Calculated properties

Task: estimate the MS-B86bl result for a two-dimensional crystal of V₃S₂ (I4/mmm) (1 ML) (remark: doubtful).
Answer: density of electronic states g(E) within roughly 0.2 eV on either side of the Fermi level 0.560 states/eV per atom

Q: What does TASK give for the neutral Au self-interstitial in AuFr₄Cl₃ (Cmmm) (32-atom simulation cell)?
A: The total magnetic moment per cell is 1 μ_B and the maximum site-projected spin moment is 0.156 μ_B.

Q: What does r²SCAN+SOC give for Ir₁₁TaNb₄ (Ama2) (two widely spaced dopants)?
A: The density of electronic states g(E) within roughly 0.4 eV on either side of the Fermi level is 0.478 states/eV per atom.

Q: What does HSE06 give for the GdTe₂(100) surface (P4/nmm) (t_film = 6.6 Å) (remark: doubtful)?
A: The density of electronic states g(E) within roughly 0.2 eV on either side of the Fermi level is 0.322 states/eV per atom.